Computed values

rVV10 predicts that monoclinic Ca$_{4}$LaO$_{10}$B$_{3}$ (space group Cm) has a bulk elastic modulus of 100 GPa.

r2SCAN+D4 predicts that orthorhombic CsOH (space group Cmc2$_{1}$) has a cell volume per atom of 18.3 A^3/atom.